At the HSE06 level, Mg replacing Si adjacent to an O-site vacancy in quartz (silica) (space group P3$_{2}$21, #154) (M$_{tot}$ = 0 μ_B at q = +2, M$_{tot}$ = 1 μ_B at q = +1, metastable state at q = +1) (remark: it has rearranged away from the named sites; a lower electronic state was found; an unsure charge correction; the carrier changes its orbital on the way; one vibration describes it poorly; such barriers missed their lab check, and real ones can be far lower) shows a ΔE$_{b}$ for e⁻ capture (Marcus), initial charge state +2 of 0.27 eV, a classical barrier for hole capture at charge state +1 (configuration-coordinate diagram) of 0.57 eV and a Marcus barrier height for hole trapping at the defect with charge +1 of 0.29 eV.